{"formula": "Ru(C2H5)Cl(CO)3* on Al/Ru-terminated RuAl(110)", "xc": "rev-vdW-DF2", "remark": "this method missed its lab check; a ligand is bound by another atom than usual", "formation energy E_f with respect to solid ruthenium and gaseous CH4, H2O, HCl and H2 [eV]": 2.81}
{"formula": "attack of H2O2 on the Si-N bond of the silicon nitride model cluster SiF3-N(SiH3)2 in aqueous solution, cleaving it with the O-O bond of H2O2 preserved", "case": "3 additional explicit water molecules, 1 M etchant, associative pathway, not the lowest path found", "xc": "r2SCAN-D4/SMD//B3LYP-D4", "remark": "this method missed its lab check; ωB97M-V's Si-N barriers are far below those from measured etch rates", "largest free energy barrier at 25 °C measured from the reactants or any preceding minimum [kJ/mol]": 41.1}
{"formula": "single niobium atom on the (100) face of copper", "xc": "r2SCAN+rVV10", "remark": "this method missed its lab check on metal adatoms", "adatom binding energy relative to the free atom (negative = bound) [eV]": -3.722}
{"formula": "Pd cluster with 6 atoms on θ-TaN(0001), the next N sites being fully occupied by NH", "case": "best structure from the search, no reaction with the substrate", "xc": "r2SCAN+rVV10", "remark": "this method missed its lab check; a larger cell may hold a lower, longer shape; the program warned about an electronic state; the slab's magnetism may be an artefact; an idealized termination", "Eb/n relative to isolated adatoms (positive = attractive) [eV]": 1.20, "single-atom removal energy, referenced to an isolated adatom on the surface [eV]": 1.67, "mean adsorption energy per atom relative to free atoms (positive = exothermic) [eV]": 2.57, "E_3 + E_3 − EN (adsorbed clusters, N the total number of atoms) [eV]": 3.05}
{"formula": "near-interfacial V_O in an amorphous HfO2/SiO2 bilayer, both layers amorphous", "case": "5.6 Å into the amorphous HfO2 from interface 2, total charge +1, reaction: H in the O vacancy → the vacancy + H on a nearby anion", "xc": "r2SCAN + transition-state theory with a kT/h prefactor", "remark": "one path at one site in one model; not checked against measurements", "log10(kf/s⁻¹) with zero-point energy correction at 125 °C": -26.7, "log10(kf/s⁻¹) with zero-point energy correction at 400 °C": -10.3}
{"formula": "amorphous Ga2O3 (a-Ga2O3)", "case": "O atom (bonded to 3 Ga; 3.90 Å from the defect) at interstitial H (charge -1; as H on metal; nearest metals Ga at 1.5 Å, Ga at 2.2 Å, Ga at 2.7 Å, Ga at 2.8 Å and Ga at 2.9 Å)", "xc": "DFT (r2SCAN)", "remark": "not checked against measurements; a learned potential made the glass; usually not the lowest form at this charge; without the cell's charged background, about 0.2 eV higher per unit of positive charge; with the core hole its sign may differ", "ΔEB(O 1s, initial state) with respect to the pristine-film O average [eV]": -0.14, "initial-state ΔBE(O 1s) vs. the same atom without the defect [eV]": -0.13}
{"formula": "AlH2–acetylacetonate bond scission, AlH2(acac)* → AlH2* + acac*, on the aluminum-terminated NiAl(100) surface", "case": "acac: acetylacetonate", "xc": "r2SCAN+rVV10//rev-vdW-DF2", "remark": "the same calculation in rev-vdW-DF2 missed its lab check; a bond is so stretched that an adsorbate may be little more than its pieces", "forward barrier Ea,fwd, referenced to the adsorbed reactant [eV]": 1.03}
{"formula": "amorphous ternary oxide containing gallium and zinc in a mole ratio of 1 to 5", "case": "O atom (of a hydroxyl; neighbours Zn at 2.07 Å (which has 5 O), Zn at 2.07 Å (5 O), Zn at 2.11 Å (4 O); H at 0.969 Å; 0.97 Å from the defect) at interstitial H (charge -1; as a hydroxyl; nearest metals Zn at 2.4 Å, Zn at 2.5 Å, Zn at 2.6 Å, Zn at 2.6 Å and Zn at 2.8 Å)", "xc": "HSE06 ΔSCF on r2SCAN geometries", "remark": "a learned potential made the glass; it may ionize in a larger cell; metals trap two of the electrons, and in HSE06 such forms are almost never as stable as charge +1; includes a lasting rearrangement of the glass; without the cell's charged background, about 0.2 eV higher per unit of positive charge", "O 1s core-level binding energy shift relative to the O average in the defect-free film [eV]": 1.08}
{"formula": "t-phase ZrO2 (P42/nmc) with 3.12% Zn (cation-site basis) and 1.56% compensating O vacancies (O-site basis)", "case": "in-plane cell vectors of the polar phase's (111) plane scaled by -2% biaxial strain, own orientation of lowest energy, one special quasi-random Zr31ZnO63 cell", "xc": "DFT (LDA)", "remark": "the same calculation in r2SCAN+rVV10 missed its lab check", "ΔE vs. polar Pca21 film [meV per formula unit]": -22.2}
{"formula": "low quartz (silica)", "case": "Zr_Si–Sn_Si center, ground-state structure at each charge state q", "xc": "DFT (r2SCAN)", "remark": "not checked against measurements", "relaxation volume at charge +1, Fermi level at the top of the valence band [Å^3]": 14.4, "relaxation volume (charge state +1, electron reservoir at the CBM) [Å^3]": 29.3}
{"formula": "diamond cubic silicon", "sg": "No. 227", "case": "Pd_Si defect", "xc": "r2SCAN with HSE06 band edges", "no-phonon line energy for electron trapping by the defect in charge state +1 [eV]": 0.66}
{"formula": "the sublimation Yb2(dme)2(C3HF6O)6(s) → Yb2(dme)2(C3HF6O)6(g) (C3HF6O has SMILES [O-]C(C(F)(F)F)C(F)(F)F)", "case": "molecular crystal, space group P21/c, 2 formula units per primitive cell, an ordered model of a disordered crystal", "xc": "rev-vdW-DF2", "remark": "this method missed its lab check on differences between like compounds; this functional's sublimation energies depend on the pseudopotentials", "ΔE_sub (static, no vibrations) [kJ/mol]": 179.6, "estimated sublimation enthalpy ΔH_sub at 298 K (static ΔE_sub − 2RT) [kJ/mol]": 174.6, "E_coh (relative to isolated molecules at the in-crystal geometry) [kJ/mol]": 188.8, "ΔE_relax (isolated molecule, crystal geometry → optimized geometry) [kJ/mol]": -9.2}
{"formula": "non-crystalline La2Si2O7", "case": "one Ne atom, energetically preferred site in one glass model, centered 2.91 Å from the nearest atom of the unperturbed network, closest approach Ne–O at 2.92 Å", "xc": "rev-vdW-DF2 on r2SCAN+rVV10 geometries", "remark": "not checked against measurements; a learned potential made the glass; a structure isn't fully relaxed", "incorporation energy E_inc (free-gas reference, negative means bound) [eV]": -0.08}
{"formula": "scandium trialuminide", "sg": "No. 221", "case": "L1_2, 8 GPa constant pressure, tensile load along [100], other stress components relaxed, stress and strain referenced to the state under pressure", "xc": "RPBE", "remark": "past the first instability in r2SCAN", "true tensile stress at 17.5% strain [GPa]": 19.4, "true tensile stress at 20% strain [GPa]": 20.7, "true tensile stress at 22.5% strain [GPa]": 21.8, "true tensile stress at 25% strain [GPa]": 22.7, "true tensile stress at 27.5% strain [GPa]": 23.2, "true tensile stress at 30% strain [GPa]": 23.4}
{"formula": "amorphous indium gallium zinc oxide with an atomic ratio of In:Ga:Zn = 5:1:6", "case": "O atom (bonded to 1 In, 1 Ga and 1 Zn; 1.85 Å from the defect) at interstitial H (charge +1; as a hydroxyl; nearest metals Ga at 2.6 Å, In at 2.7 Å, In at 2.8 Å, In at 2.9 Å and Zn at 3.3 Å)", "xc": "DFT (r2SCAN)", "remark": "not checked against measurements; a learned potential made the glass; without the cell's charged background, about 0.2 eV higher per unit of positive charge; with the core hole its sign may differ", "ΔEB(O 1s, initial state) with respect to the pristine-film O average [eV]": 0.00, "initial-state ΔBE(O 1s) vs. the same atom without the defect [eV]": 0.29}
{"formula": "alpha-alumina", "case": "Co_i defect, charge -1, atom: Co with 3 O at 1.83 to 2.24 Å and 4 Al at 2.07 to 2.32 Å, part of the defect", "xc": "PBEsol ΔSCF on r2SCAN geometries", "remark": "such values missed their lab check, which had only other elements", "Co 2p binding energy minus that of cobalt substituting for aluminum in charge state 0 [eV]": -6.76}
{"formula": "N-decorated Σ5 (210)[001] symmetric tilt grain boundary in bcc W", "case": "interstitial occupancy, solute areal density of 1.11×10¹⁴ cm⁻²", "xc": "PBEsol+SOC + Landauer transport", "remark": "the same calculation in r2SCAN missed its lab check on pure metals' clean boundaries; the functionals differ widely on the added resistance; may not be converged", "solute-induced increase in specific grain boundary resistance [fΩ m²]": -0.040, "resistance-area product [fΩ m²]": 1.56, "mean reflection coefficient for electrons [%]": 55.2, "Landauer conductance per unit cross-sectional area [×10¹⁵ S/m²]": 0.3545}
{"formula": "gas-phase reaction W(OH)2F4 + H2O → W(OH)3F3 + HF", "xc": "ωB97X-D3(BJ)", "r_W–O (new bond in product 1) [angstrom]": 1.86, "first-product Mayer bond order for the newly created W–O bond": 1.24, "q_W (Hirshfeld, product 1) [e]": 0.91, "distance between the newly bonded H and F atoms in the second product [angstrom]": 0.93, "MBO(H–F) for the new bond in the second product": 0.97}
{"formula": "rutile SnO2, clean (110) surface", "case": "ordered monolayer of the carboxylic acid C5H10O2 (R-COOH → RCOO* + H*, R = butyl, H* on a surface anion)", "xc": "optB88-vdW on rev-vdW-DF2 geometries", "remark": "not checked against measurements; sensitive to the slab's thickness; a small difference, which magnifies errors; at one density or more, not every molecule is bonded to the surface; at one density or more, protons moved, so the layer isn't quite the equation's product", "reaction energy per additional molecule as coverage goes from 3.11 to 4.66 nm⁻² (negative if favourable) [eV]": -1.2}
{"formula": "amorphous indium gallium zinc oxide with an atomic ratio of In:Ga:Zn = 2:1:2", "case": "Ga atom (bonded to 5 O; 3.97 Å from the defect) at interstitial H (charge -1; as H on metal; nearest metals Zn at 1.7 Å, Zn at 1.8 Å, In at 3.0 Å, Ga at 3.0 Å and In at 3.2 Å)", "xc": "DFT (r2SCAN)", "remark": "such values missed their lab check; a learned potential made the glass; usually not the lowest form at this charge; the sign means little, as η is near 1", "C_Q(⁷¹Ga) [MHz]": -16.5, "asymmetry parameter η of the electric field gradient tensor": 0.97}
{"formula": "bare Al(111) slab", "case": "Cu atom (in C5H7CuO2; bonded to O, and to 3 Al of the surface) of the adsorbed product of the step Cu(acac)2 → Cu(acac)* + acac*, coverage = 0.91/nm2", "xc": "r2SCAN ΔSCF on r2SCAN+rVV10 geometries", "remark": "its lab check passed, but had no case like this; its calibration, in a metal, may not carry over; the product may have lower forms; less sure for a transition metal in a compound", "Cu 2p3/2 BE (vs. EF, one-point calibration to experiment) [eV]": 933.02}
{"formula": "hydroxyl-covered monoclinic HfO2(-111) with OH densities of 2.3 nm⁻² (terminal) and 2.3 nm⁻² (bridging)", "case": "C atom (bonded to 3 H and Al) of intact adsorbed AlHMe2, coverage = 0.76/nm2", "xc": "PBEsol ΔSCF on r2SCAN+rVV10 geometries", "remark": "not checked against measurements; a bond of the surface opens", "core-level C 1s binding-energy shift (relative to C bonded to 3 H and Al in gaseous AlHMe2) [eV]": -1.88}
{"formula": "initially bare Rh(111), after adsorbing 8.0 N per nm²", "case": "reaction NH3(g) → N(surface) + 3/2 H2(g), 0.75 nm² cell", "xc": "r2SCAN+rVV10", "remark": "this method missed its lab check; r2SCAN+rVV10's magnetism here may be an artefact", "coverage-averaged reaction energy, 0 → this coverage [eV]": 0.90}
{"formula": "bare Co(0001) slab", "case": "I atom (bonded to C, and to 2 Co of the surface) of intact adsorbed EtI, coverage = 1.19/nm2", "xc": "RPBE ΔSCF on r2SCAN+rVV10 geometries", "remark": "not checked against measurements; at best metastable, as a reacted form is lower", "core-level I 3d5/2 binding-energy shift (relative to I bonded to C in gaseous EtI, after adding the adsorbate-free surface's work function) [eV]": -1.00}